DFT results

crystal & symmetry & system & method & remark & result \\
\hline
monoclinic hafnium oxide & P2₁/c, monoclinic & Mg_Hf, lowest-energy configuration for each charge state & DD-r2SCAN & not checked against measurements & E(0/2-) - E_VBM 1.69 eV; pressure dependence of the (0/-2) level above E_V, d(E_T − E_V)/dP 8 meV/GPa; pressure coefficient of the depth of the (0/-2) charge transition level below the conduction band edge -1 meV/GPa \\
bare (111)-oriented aluminum surface & - & F atom (bonded to Al of the surface) of reacted WF6 (split into F5W (on Al) and F (on Al)), surface concentration Γ = 0.91 nm⁻² & r2SCAN ΔSCF on r2SCAN+rVV10 geometries & not checked against measurements; other products may be lower & chemical shift of the fluorine 1s binding energy relative to fluorine bonded to tungsten in WF₆ vapour, corrected by adding the work function of the adsorbate-free surface -5.71 eV; initial-state part of BE(F 1s) + Φ(adsorbate-free surface) − BE(1s of W-bonded F in WF₆ gas) -3.60 eV; final-state component ΔE_final of the F 1s shift from F bonded to W in WF₆ gas, after addition of the work function of the surface without adsorbate -2.11 eV \\
restructured amorphous Al₂O₃ bearing OH groups, of which 5.4 per nm² have been replaced with bromine & - & 1.11 nm² surface cell & r2SCAN+rVV10 & a rebuilt layer, which a real surface needn't reach; one patch of a glass that a learned potential made & initial-state mean Bader charge of the surface aluminum atoms that go on to bond 1 added Br 2.59 e; avg. Bader partial charge, surface Al carrying 1 added Br, after modification 2.54 e; pre-modification average Al–O back-bond distance (bonds that remain unbroken) at surface Al sites that bind 1 added Br 1.841 Å; average length of the unbroken Al–O back bonds after surface modification, for surface Al atoms with 1 added Br attached 1.821 Å \\
the gas-phase dissociation ZnH(NiPr2) → Zn(NiPr2) + H & - & - & B2GP-PLYP-D3(BJ)//ωB97X-D3(BJ) & not checked against measurements & bond dissociation energy (BDE) at 0 K 3.42 eV \\
underdense amorphous InGaZnO₄ of density 5.53 g/cm³ & - & Zn atom (bonded to 4 O; 3.53 Å from the defect) at an O vacancy holding two H (charge 0; as two H on metals; the missing O was bonded to 2 In and 1 Zn; nearest metals In at 2.0 Å, Zn at 2.1 Å, In at 2.1 Å, Zn at 3.6 Å and Zn at 3.6 Å) & r2SCAN & not checked against measurements; a learned potential made the glass; with the core hole its sign may differ & Zn 1s BE shift (initial state only) vs. mean Zn BE of the defect-free film 0.33 eV; Zn 1s binding energy shift in the initial-state approximation, relative to the same atom without the defect -0.05 eV \\
amorphous SiO2 with 1.4 free OH per nm² & - & etch step (*O)3Si(OH) + HF(g) + H2O(g) → (*O)3SiF + H2O(g) + H2O(g) (HF replacing OH, with H2O as the proton's relay), at the Si that starts bonded to O at 1.62, O at 1.64, O at 1.64 and O at 1.66 Å, whose 1.62 Å bond breaks, 1.45 nm² cell & r2SCAN+rVV10 & one patch of a glass that a learned potential made; one site of one small amorphous model; the surface is metastable, as it has a lower form & highest occupied orbital energy of the initial slab on the absolute vacuum scale -8.00 eV; LUMO level of the slab before the etch step (E_vac = 0) -2.21 eV \\
silver & Fm3̄m, cubic & isolated 0.95 nm thick (111) slab, [101̄] transport, 4 ML slab, 300 K & PBEsol on rescaled r2SCAN geometries & not checked against measurements & Sharvin conductance per unit width with E_F shifted by -0.2 eV 11.3 G₀/nm; Sharvin conductance per unit width with E_F shifted by -0.1 eV 11.6 G₀/nm; Sharvin conductance per unit width with E_F shifted by +0.1 eV 11.5 G₀/nm; Sharvin conductance per unit width with E_F shifted by +0.2 eV 11.6 G₀/nm \\
reaction Mo(CH2CHCH2)Cp(CO)2* → Mo(CH2CHCH2)(CO)2* + (Cp)* on Mo(110) precovered with 2.9 CH2CHCH2 per nm² & - & surface cell area 1.75 nm² & rev-vdW-DF2 & this method missed its lab check on clean surfaces' barriers; the layer rearranges into a higher form than its reference, and a lower one may exist; an adsorbed state may be short-lived; the search may have missed a lower arrangement of the layer; a lower path may have been missed; only an estimate, as no saddle converged; DFT didn't follow the whole path & activation barrier relative to the adsorbed reactant 2.93 eV \\
bixbyite indium oxide & Ia3̄, cubic & v_In, In site with 6 O ligands, mean bond length 2.19 Å, net spin moment 2 μB when the charge is +1 and 1 μB when it is 0 & HISS & the same atoms are lower as another defect; such barriers missed their lab check, and real ones can be far lower & classical barrier for electron capture at charge state +1 (configuration-coordinate diagram) 0.17 eV; Marcus barrier for electron capture in charge state +1 0.18 eV \\
HF-induced splitting of GeF₃-SnH₃ (GeSn model cluster) at its Ge–Sn bond under aqueous conditions & - & 3 extra explicit H2O, [etchant] = 1 M, associative pathway & PBE0-D3(BJ)/SMD//B3LYP-D4 & this method missed its lab check; the change with temperature is unreliable & common logarithm of the transition-state theory (TST) rate per bond per second in 1 molar etchant at 80 °C -15.8 \\
Mo/Cu(2 ML)/Ru(0001) (single adatom, pseudomorphic film) & - & - & r2SCAN+rVV10 & a lower site may have been missed; the adatom is metastable, as it's lower once it enters or rearranges the surface; functionals disagree on its spin; the added element's arrangement is assumed & place-exchange energy with a surface atom -0.860 eV \\
4H-silicon carbide & P6₃mc, hexagonal & Ir_Si, 4H, hexagonal silicon site, +1 charge state, defect density 1e20 cm⁻³, electron-phonon scattering neglected, isotropic average & r2SCAN + T-matrix and Boltzmann transport & this method missed its lab check on dopants that give free carriers & κ_L (300 K, defect mass perturbation only) 138 W/m-K \\
a-In-Zn-O (cation ratio In:Zn = 1:5) & - & O atom (bonded to 3 Zn; 2.81 Å from the defect) at an O vacancy (charge +2; the missing O was bonded to 4 Zn; nearest metals Zn at 2.1 Å, Zn at 2.5 Å, Zn at 2.6 Å, Zn at 2.7 Å and Zn at 3.7 Å) & r2SCAN & not checked against measurements; a learned potential made the glass; includes a lasting rearrangement of the glass; without the cell's charged background, about 0.2 eV higher per unit of positive charge; with the core hole its sign may differ & O 1s BE shift (initial state only) vs. mean O BE of the defect-free film -0.29 eV; O 1s binding energy shift in the initial-state approximation, relative to the same atom without the defect 0.45 eV \\
alpha-germanium telluride & - & Ti_Ge & HSE06 & this method missed its lab check on levels & photoluminescence linewidth at 300 K for recombination of a conduction-band electron with the defect in charge state +1 0.21 eV \\
aqueous Si-O scission with HF₂⁻ as the etching species (Si(OH)F₂-OSiH₃ cluster for SiO₂) & - & 4 extra explicit H2O, [etchant] = 1 M, associative pathway & LC-ωPBE-D3(BJ)/SMD//B3LYP-D4 & this method missed its lab check; the change with temperature is unreliable & common logarithm of the transition-state theory (TST) rate per bond per second in 1 molar etchant at 80 °C 6.8 \\
reaction CH₃COOH + Si(OH)₃(NH₂) → Si(OH)₃(OC(O)(CH₃)) + NH₃ in aqueous solution & - & non-ionized species at 1 mol·L⁻¹ in pure water, solvent not modeled explicitly & LC-ωPBE-D3(BJ)/SMD//B3LYP-D4 & checked against only a few measurements & Gibbs free energy of reaction at 25 °C -17.1 kJ mol⁻¹ \\